Computed values

crystal & case & functional & remark & E_final − [E(isolated DB⁰) + E(H2, gas) + E(h⁺ at In0.5Ga0.5As VBM)] [eV] \\
\hline
Ga dangling-bond centre with two As and one O neighbours near the interface of Al2O3 and cation-terminated In0.5Ga0.5As(001) & 0.5 Å into the In0.5Ga0.5As from interface 1, the upper cation-terminated (001) face of In0.5Ga0.5As against Al2O3, total charge +1, reaction: Ga-H + H in a bond of the channel → bare Ga + H2 & DFT (r2SCAN) & one path at one site in one model; the bonds that change differ from those named; the products have a lower arrangement; not checked against measurements & -0.56 \\